Calculations on Co5IrMo2 (Amm2, no. 38) with mBEEF yield a density of states within about 0.2 eV of the Fermi energy of 0.562 states/eV per atom, a spin polarization around the Fermi energy of 14.58 % and a highest spin moment of any atom of 1.198 μB.
Calculations on La6Co2Pd (P-31m) with DFT-r2SCAN yield an elastic stiffness coefficient c33 of 28.56 GPa, an elastic stiffness coefficient c44 of 3.16 GPa, a ν (Hill average) of 0.364, a speed of sound (longitudinal, polycrystalline) of 2.232 km s⁻¹, a shear sound speed (polycrystalline) of 1.032 km s⁻¹ and an elastic Debye temperature θD of 107.9 K.